{"formula": "(1 0 0)-oriented tetragonal LaFeSi surface", "sg": "#129", "case": "12.1 Å thin film", "xc": "PBEsol", "remark": "doubtful", "electronic density of states near the Fermi level (within about 0.2 eV) [states/eV per atom]": 1.174}
{"formula": "(0 0 1)-oriented B1 indium phosphide surface", "case": "8.3 Å thin film", "xc": "PBEsol", "electronic density of states near the Fermi level (within about 0.2 eV) [states/eV per atom]": 0.602}
{"formula": "FeCo2Ni", "sg": "P4/mmm", "case": "(110) surface, 3.5 Å film", "xc": "LDA", "electronic density of states near the Fermi level (within about 0.2 eV) [states/eV per atom]": 1.494, "spin polarisation near the Fermi level [%]": -68.34, "largest local magnetic moment (spin contribution) [μ_B]": 2.935}
{"formula": "(1 1 0)-oriented fcc tin surface", "case": "3.4 Å thin film", "xc": "r2SCAN", "remark": "doubtful", "electronic density of states near the Fermi level (within about 0.2 eV) [states/eV per atom]": 0.606}
{"formula": "(1 0 0)-oriented orthorhombic GeSi2C2Sn surface", "sg": "#44", "case": "9.3 Å thin film", "xc": "rev-vdW-DF2", "electronic density of states near the Fermi level (within about 0.2 eV) [states/eV per atom]": 0.239}
{"formula": "V2AlC MAX phase", "sg": "P63/mmc", "case": "(10-10) surface, 7.6 Å film", "xc": "r2SCAN", "electronic density of states near the Fermi level (within about 0.2 eV) [states/eV per atom]": 0.840}
{"formula": "TaNiAl2", "sg": "I-4m2", "case": "(100) surface, 3.8 Å film", "xc": "PBE", "remark": "doubtful", "electronic density of states near the Fermi level (within about 0.2 eV) [states/eV per atom]": 0.535}
{"formula": "(0 0 1)-oriented monoclinic Ni3Al4 surface", "sg": "#12", "case": "13.7 Å thin film", "xc": "PBEsol", "remark": "doubtful", "electronic density of states near the Fermi level (within about 0.2 eV) [states/eV per atom]": 0.513}
{"formula": "MnZn", "sg": "Pm-3m", "case": "(110) surface, 8.3 Å film", "xc": "PBEsol", "electronic density of states near the Fermi level (within about 0.2 eV) [states/eV per atom]": 0.902, "largest local magnetic moment (spin contribution) [μ_B]": 3.218}
{"formula": "orthorhombic TiPdSi2", "sg": "#31", "xc": "optB88-vdW", "electronic density of states near the Fermi level (within about 0.2 eV) [states/eV per atom]": 0.438}
{"formula": "Pt2Ni", "sg": "P-3m1", "case": "(0001) surface, 12.9 Å film", "xc": "PBE", "electronic density of states near the Fermi level (within about 0.2 eV) [states/eV per atom]": 1.385, "spin polarisation near the Fermi level [%]": -58.17, "largest local magnetic moment (spin contribution) [μ_B]": 0.922}
{"formula": "hexagonal AgAl3", "sg": "#187", "xc": "LDA", "electronic density of states near the Fermi level (within about 0.2 eV) [states/eV per atom]": 0.370}
{"formula": "(1 0 0)-oriented monoclinic Co4Pt2Ni surface", "sg": "#12", "case": "8.5 Å thin film", "xc": "optB88-vdW", "electronic density of states near the Fermi level (within about 0.2 eV) [states/eV per atom]": 1.271, "spin polarisation near the Fermi level [%]": -67.16, "largest local magnetic moment (spin contribution) [μ_B]": 1.914}
{"formula": "BaSi", "sg": "Cmcm", "case": "(100) surface, 4.9 Å film", "xc": "r2SCAN+SOC", "electronic density of states near the Fermi level (within about 0.2 eV) [states/eV per atom]": 1.112}
{"formula": "(1 1 0)-oriented monoclinic Hf6Al2CN surface", "sg": "#12", "case": "12.7 Å thin film", "xc": "PBE", "electronic density of states near the Fermi level (within about 0.2 eV) [states/eV per atom]": 0.761}
{"formula": "Ti2CuAl3", "sg": "Cm", "case": "(010) surface, 7.7 Å film", "xc": "r2SCAN", "electronic density of states near the Fermi level (within about 0.2 eV) [states/eV per atom]": 0.881}
{"formula": "(11-20)-oriented hexagonal CoAg surface", "sg": "#187", "case": "6.7 Å thin film", "xc": "PBE", "electronic density of states near the Fermi level (within about 0.2 eV) [states/eV per atom]": 1.127, "largest local magnetic moment (spin contribution) [μ_B]": 1.839}
{"formula": "(1 1 1)-oriented fcc nickel surface", "case": "10.2 Å thin film", "xc": "LDA", "electronic density of states near the Fermi level (within about 0.2 eV) [states/eV per atom]": 1.886, "spin polarisation near the Fermi level [%]": -80.47, "largest local magnetic moment (spin contribution) [μ_B]": 0.675}
{"formula": "(0 1 0)-oriented orthorhombic MoPAs surface", "sg": "#36", "case": "11.6 Å thin film", "xc": "LDA", "electronic density of states near the Fermi level (within about 0.2 eV) [states/eV per atom]": 0.358}
{"formula": "WMo2", "case": "(010) film, about 9 Å thick ({110} on the underlying cubic axes), with Ru for the outermost Mo", "xc": "PBEsol", "electronic density of states near the Fermi level (within about 0.2 eV) [states/eV per atom]": 1.155}
{"formula": "tetragonal strontium diazenide (SrN2)", "sg": "#139", "xc": "LDA", "electronic density of states near the Fermi level (within about 0.2 eV) [states/eV per atom]": 0.485, "⟨vF⟩ [10⁵ m/s]": 5.389}
{"formula": "trigonal HfTi2N3", "sg": "#164", "xc": "PBE", "electronic density of states near the Fermi level (within about 0.2 eV) [states/eV per atom]": 0.375}
{"formula": "4H-Cu", "sg": "P63/mmc", "case": "(10-10) surface, 8.9 Å film", "xc": "rSCAN", "remark": "doubtful: the k-mesh, or the interpolation on it, may be too coarse", "electronic density of states near the Fermi level (within about 0.2 eV) [states/eV per atom]": 0.333}
{"formula": "(1 1 0)-oriented orthorhombic ScZrGa2 surface", "sg": "#47", "case": "4.8 Å thin film", "xc": "PBE", "electronic density of states near the Fermi level (within about 0.2 eV) [states/eV per atom]": 0.983}